Simulation summary

compound & case & method & remark & ¹⁷O C_Q [MHz] \\
\hline
a-InGaZnO$_4$ at a low density of 5.53 g/cm³ & O atom (bonded to 1 In, 1 Ga and 1 Zn; 2.67 Å from the defect) at an O vacancy holding one H (charge +1; as H on metal; the missing O was bonded to 1 In, 2 Ga and 1 Zn; nearest metals Ga at 1.7 Å, In at 2.5 Å, Ga at 2.6 Å, Zn at 2.7 Å and Ga at 3.4 Å) & LAK on r²SCAN geometries & such values missed their lab check; a learned potential made the glass & 4.73 \\